First-principles data

Ba2Pd4AuBi3 (P-4m2)
functional: r²SCAN+rVV10
V/N: 25.0 Å³/atom

Ba6Fe25S27 (P-4m2)
functional: DFT-r2SCAN
effective valence band density of states (300 K): 6.8e+20 per cm³
energy separation to the next valence band of the same spin: 0.00 eV
energy spacing ΔE between the α- and β-spin valence-band tops: 0.02 eV

LiAc3Mn2O9 (P-3m1)
functional: DFT-HSE06
theoretical smallest direct gap: 4.09 eV
theoretical fundamental gap including spin–orbit effects: 3.63 eV

YIr3Si2 (Imma)
functional: DFT-r2SCAN
Y 4d orbital occupancy per atom: 2.0
occupied Y 4d band center relative to the Fermi level: -3.06 eV
Ir 5d orbital occupancy per atom: 8.1
occupied Ir 5d band center relative to the Fermi level: -3.43 eV
Si 3p orbital occupancy per atom: 2.8
occupied Si 3p band center relative to the Fermi level: -5.01 eV